| Crystal | System | Method | Remark | CBM depth below vacuum [eV] |
|---|---|---|---|---|
| ScTeCl | 2D form | r2SCAN | - | 4.9 |
| PtSSe | 2D form | PBE | doubtful | 4.1 |
| BiSbSeTe2 | sheet, +1% biaxial strain in its plane | PBE | - | 4.6 |
| Sn4S5Se3 | 2D form, +1% uniaxial strain in its plane, at right angles to a shortest lattice vector | optB86b-vdW | doubtful | 5.2 |
| Ga2SeS | 2D form | WC | doubtful | 3.7 |
| BiSbSe3 | sheet, +1% biaxial strain in its plane | PBE | - | 5.2 |
| In2AlGaSe2Te2 | 2D form | HSE06+D3(BJ) | doubtful | 4.1 |
| lead monoxide | 2D form | LDA | - | 2.3 |
| lead(II) selenide | 2D form | HSE06 | - | 3.0 |
| Bi4Sb2Te9 | sheet, +0.5% biaxial strain in its plane | PBEsol | - | 4.5 |
| Sb2SeTe2 | sheet, +3.6% biaxial strain in its plane | LDA | doubtful | 4.9 |
| molybdenum ditelluride | 2D form | PBE | - | 3.8 |
| calcium chloride | 2D form, -1.5% uniaxial strain in its plane, at right angles to a shortest lattice vector | HSE06@PBE | - | 1.6 |
| tungsten molybdenum selenide WMoSe4 | 2D form, +1.5% uniaxial strain in its plane, at right angles to a shortest lattice vector, other dimensions held | PBEsol | - | 3.8 |
| ScSbSeTe2 | 2D form | TPSS | doubtful | 4.3 |
| Zn2PCl | 2D form | PBEsol+D3(BJ) | doubtful | 3.5 |
| HAlO2 | 2D form, +2.4% uniaxial strain in its plane, at right angles to a shortest lattice vector, other dimensions held | revPBE | - | 1.1 |
| SnGeSb4Te8 | 2D form, +1% uniaxial strain along a shortest lattice vector | PBE | - | 4.3 |
| Hf3S5Te | 2D form, +1.5% biaxial strain in its plane | HSE06@PBE | - | 4.5 |
| antimony(III) selenide | 2D form | r²SCAN+D4 | - | 4.8 |
| yttrium sesquitelluride | 2D form | PBE | - | 4.6 |
| Ge2S3Se | 2D form | PBE | doubtful | 5.7 |
| antimony oxybromide | 2D form | HSE06 | - | 4.7 |
| gallium(II) sulfide | 2D form, on the lattice of GaSe | PBEsol | - | 4.5 |